DFT results

Calculations on c-[CH2CH2CHCHCH2CHCHCH]* + O* → c-[CH2CHCHCH2CHCHCHCH]* + OH* on Rh(100) with r2SCAN+rVV10//rev-vdW-DF2 (remark: the same calculation in rev-vdW-DF2 missed its lab check) yield an activation energy E_a (reference: reactants adsorbed separately) of 0.92 eV.
Calculations on the Langmuir–Hinshelwood step HCl* + O* → OH* + Cl* on Al/Ru-terminated RuAl(110) with rev-vdW-DF2 (remark: this method missed its lab check; the top lies below the separated reactants or products) yield an activation energy E_a (reference: reactants adsorbed separately) of -0.03 eV.
Calculations on the reaction cyclo[CCCH2CH2CCHCH2CH2]* + O* → cyclo[CCCH2CH2CCCH2CH2]* + OH* on Ir(100) with RPBE//rev-vdW-DF2 yield an activation energy E_a (reference: reactants adsorbed separately) of 1.12 eV.
Calculations on the reaction MoBr2* + H* → MoBr* + HBr* on Si-terminated hexagonal MoSi2(10-11) with rev-vdW-DF2 (remark: this method missed its lab check) yield an activation energy E_a (reference: reactants adsorbed separately) of 1.29 eV.
Calculations on Pt(cod)(a) + O(a) → Pt(cyclo[CH2CH2CHCHCH2CHCHCH])(a) + OH(a) on the Pt(111) facet (cod: 1,5-cyclooctadiene) with rev-vdW-DF2 (remark: this method missed its lab check) yield an activation energy E_a (reference: reactants adsorbed separately) of 1.30 eV.
With optB88-vdW//rev-vdW-DF2, we obtain for the reaction WH2Cp2* + O* → WH2(Cp)* + cyclo[CH(O)CHCHCHCH]* on W(110) (remark: the same calculation in rev-vdW-DF2 missed its lab check; an adsorbate's ring lies on the surface, and has nearly left its metal; the saddle is only one stage's, and another may be higher; a lower path, on which other bonds change too, may exist; DFT didn't follow the whole path) an activation energy E_a (reference: reactants adsorbed separately) of 2.20 eV.
With r2SCAN+rVV10//rev-vdW-DF2, we obtain for the reaction CH3OH* + O* → CH3O* + OH* on Mo(110) precovered with 10.7 O per nm² (1.12 nm² cell) (remark: the same calculation in rev-vdW-DF2 missed its lab check on clean surfaces' barriers; the layer has a lower arrangement that the search missed; the layer rearranges into a higher form than its reference, and a lower one may exist) an activation energy E_a (reference: reactants adsorbed separately) of 0.66 eV and a TS energy shift, covered minus clean surface, gas-referenced of 0.77 eV.
Calculations on the reaction Ti(CH3CH(CH3)O)4* + H* → Ti(CH3CH(CH3)O)3* + CH3CH(CH3)OH* on Si/Ti-terminated Ti5Si3(0001) with optB88-vdW//rev-vdW-DF2 (remark: the same calculation in rev-vdW-DF2 missed its lab check; the program warned about an electronic state; the saddle is only one stage's, and another may be higher; a much lower path may exist; DFT didn't follow the whole path) yield an activation energy E_a (reference: reactants adsorbed separately) of 2.79 eV.
With rev-vdW-DF2, we obtain for the reaction Cu(hfac)(vtms)* + H* → Cu(vtms)* + Hhfac* on Al/Cu-terminated η2-CuAl(001) (axes b < c < a) (Hhfac: hexafluoroacetylacetone (enol), hfac: hexafluoroacetylacetonate, vtms: vinyltrimethylsilane, SiC5H12) (remark: this method missed its lab check; the saddle is only one stage's, and another may be higher; DFT didn't follow the whole path) an activation energy E_a (reference: reactants adsorbed separately) of 1.43 eV.
Calculations on the reaction Ru(acac)2(CO)2* + H* → Ru(acac)(CO)2* + Hacac* on Ru(10-15) (Hacac: acetylacetone (enol), acac: acetylacetonate) with optB88-vdW//rev-vdW-DF2 (remark: the same calculation in rev-vdW-DF2 missed its lab check; a lower path, on which other bonds change too, may exist; the barrier may be far too high, as the path may not begin at the reactant's lowest pose; only an estimate, as no saddle converged) yield an activation energy E_a (reference: reactants adsorbed separately) of 0.89 eV.
Calculations on the step in which adsorbed Hf(NH2)Cl and adsorbed H react to give adsorbed Hf(NH2) and adsorbed HCl on Hf/N-terminated HfN(100) with RPBE//rev-vdW-DF2 (remark: the saddle is only one stage's, and another may be higher; freeing the products takes more than this barrier; DFT didn't follow the whole path; a reactant or product has no intact minimum) yield an activation energy E_a (reference: reactants adsorbed separately) of 3.52 eV.
With rev-vdW-DF2, we obtain for the Langmuir–Hinshelwood step Al(N(CH3)2)2* + NiCl2* → Al(N(CH3)2)2Cl* + NiCl* on the Al-terminated NiAl(100) slab (remark: this method missed its lab check; the saddle is only one stage's, and another may be higher; DFT didn't follow the whole path) an activation energy E_a (reference: reactants adsorbed separately) of 0.69 eV.
Calculations on the reaction NH3* + I* → NH2* + HI* on Al-terminated Ni2Al3(10-11) with r2SCAN+rVV10//rev-vdW-DF2 (remark: the same calculation in rev-vdW-DF2 missed its lab check; the path's real top is probably higher; only an estimate, as no saddle converged) yield an activation energy E_a (reference: reactants adsorbed separately) of 2.16 eV.
With RPBE//rev-vdW-DF2, we obtain for the reaction Ni(EtCp)2* + H* → Ni(EtCp)* + EtCpH* on Ni/Si-terminated NiSi(111) precovered with 2.6 H per nm² (1.54 nm² cell, EtCpH: 1-ethylcyclopentadiene) (remark: the layer rearranges into a higher form than its reference, and a lower one may exist; the barrier may be too low, as DFT didn't follow the whole path; DFT didn't follow the whole path; the saddle is mainly another motion than the bond's breaking) an activation energy E_a (reference: reactants adsorbed separately) of 1.10 eV.
Calculations on the surface reaction SiH4* + Cl* ⟶ SiH3* + HCl* over Si-terminated CoSi2(111) with 9.9 nm⁻² of preadsorbed Cl (1.12 nm² surface supercell) with optB88-vdW//rev-vdW-DF2 (remark: the same calculation in rev-vdW-DF2 missed its lab check on clean surfaces' barriers; the surface itself rearranges; the layer rearranges into a lower form than its reference; the layer has a lower arrangement that the search missed; the barrier may be too high, as the path starts above the reactants' lowest state; the layer rearranges into a higher form than its reference, and a lower one may exist; may include a further rebuilding of the surface) yield an activation energy E_a (reference: reactants adsorbed separately) of 2.66 eV.
With r2SCAN+rVV10//rev-vdW-DF2, we obtain for the reaction ZrCp2Cl2* + Al(C2H5)3* → Al(C2H5)3Cl* + ZrCp2Cl* on Al-terminated D023-ZrAl3(110) (remark: the same calculation in rev-vdW-DF2 missed its lab check) an activation energy E_a (reference: reactants adsorbed separately) of 0.82 eV.